Task: estimate the r2SCAN+rVV10 + harmonic transition-state theory on rescaled r2SCAN geometries and vibrations result for F hopping between interstitial positions in N5 Ta4 (I4/m) (fluorine substitutes for and ejects a lattice nitrogen atom during migration, within the (001) plane, where diffusion is slowest) (remark: not checked against measurements; the barrier for three-dimensional diffusion is at rougher settings; one hop wasn't confirmed by a DFT saddle, so a barrier may be higher; most of the impurity would be trapped at vacancies, so a measured diffusivity would be lower).
Answer: log₁₀ D (D in m²/s) at 100 °C -56.7, log₁₀ D (D in m²/s) at 400 °C -34.6, log₁₀ D (D in m²/s) at 800 °C -24.2, activation energy for diffusion from the Arrhenius slope at 400 °C 3.69 eV and log₁₀ of the diffusivity prefactor in m²/s at 400 °C -7.0